{"compound": "Ni₂Ge", "space_group": "P6₃/mmc, No. 194", "system": "ε_biax = +1% in the (0001) plane", "method": "DFT (PBEsol)", "density of states within about 0.2 eV of the Fermi level [states/eV per atom]": 0.613, "energy relative to the unstrained cell [meV/atom]": 3.155, "mean in-plane stress, positive in tension [GPa]": 4.365}
{"compound": "V₄CP₂N", "space_group": "P3̄m1, No. 164", "method": "vdW-DF3-opt2", "density of states within about 0.2 eV of the Fermi level [states/eV per atom]": 0.591}
{"compound": "Fe2Ni3Pt", "space_group": "P4/mmm", "method": "PBEsol+SOC", "density of states within about 0.2 eV of the Fermi level [states/eV per atom]": 1.030, "largest spin moment on one atom [μB]": 2.656, "largest orbital moment on one atom, in size [μB]": 0.059}
{"compound": "SrLaIr₂P₂", "space_group": "P3̄m1, No. 164", "method": "vdW-DF3-opt2", "density of states within about 0.2 eV of the Fermi level [states/eV per atom]": 0.830}
{"compound": "AlAgCu4", "space_group": "F-43m", "method": "HSE06 hybrid DFT", "density of states within about 0.2 eV of the Fermi level [states/eV per atom]": 0.352}
{"compound": "InAu2Sb", "space_group": "Pm", "system": "+1.5% uniaxial strain along [010], other dimensions held", "method": "DFT (PBEsol)", "density of states within about 0.2 eV of the Fermi level [states/eV per atom]": 0.401, "mean Fermi velocity [10⁵ m/s]": 8.965, "energy relative to the unstrained cell [meV/atom]": 1.795, "uniaxial stress, positive in tension [GPa]": 1.647}
{"compound": "Au₂Sn", "space_group": "P4/nmm, No. 129", "method": "HSE06 hybrid DFT", "density of states within about 0.2 eV of the Fermi level [states/eV per atom]": 0.291}
{"compound": "WC-type MoP", "system": "ε_biax = +3% in the (112̄0) plane", "method": "r2SCAN meta-GGA", "density of states within about 0.2 eV of the Fermi level [states/eV per atom]": 0.390, "mean Fermi velocity [10⁵ m/s]": 6.178, "energy relative to the unstrained cell [meV/atom]": 37.43, "mean in-plane stress, positive in tension [GPa]": 13.44}
{"compound": "SnSeTe", "space_group": "P3̄m1, No. 164", "method": "HSEsol", "density of states within about 0.2 eV of the Fermi level [states/eV per atom]": 0.437}
{"compound": "Ca₂CuNi₂", "space_group": "Immm, No. 71", "method": "r2SCAN+rVV10", "density of states within about 0.2 eV of the Fermi level [states/eV per atom]": 0.472}
{"compound": "Ru₂CuAl₃", "space_group": "Cmmm, No. 65", "system": "external pressure of 5 GPa", "method": "DFT (PBEsol)", "density of states within about 0.2 eV of the Fermi level [states/eV per atom]": 0.307}
{"compound": "HfV₃P₂", "space_group": "I4mm, No. 107", "method": "DFT (PBEsol)", "density of states within about 0.2 eV of the Fermi level [states/eV per atom]": 0.799, "shear modulus (Hill average) [GPa]": 65.77, "Young's modulus (Hill average) [GPa]": 177.9, "elastic constant C11 [GPa]": 229.4, "elastic constant C12 [GPa]": 209.7, "elastic constant C13 [GPa]": 142.0}